Simulation summary

Q: What does r²SCAN give for a Ga atom (neighbours O at 1.81, 1.89, 2.01 and 2.15 Å; H at 1.67 Å; nearest metal Zn at 3.11 Å; 1.67 Å from the defect) at an O vacancy holding one H (charge -1; as H on metal; the missing O was bonded to 1 In and 2 Ga; nearest metals Ga at 1.7 Å, Ga at 1.8 Å, In at 2.5 Å, Ga at 3.4 Å and Zn at 3.4 Å) in a-InGaZnO₄ model prepared by cooling at 270 K/ps (remark: not checked against measurements; a learned potential made the glass; metals trap two of the electrons, and in HSE06 such forms are almost never as stable as charge +1; includes a lasting rearrangement of the glass; without the cell's charged background, about 0.2 eV higher per unit of positive charge; with the core hole its sign may differ)?
A: The ΔE_B(Ga 1s, initial state) with respect to the pristine-film Ga average is 0.31 eV and the defect-induced initial-state shift in the Ga 1s binding energy of the same atom is 0.59 eV.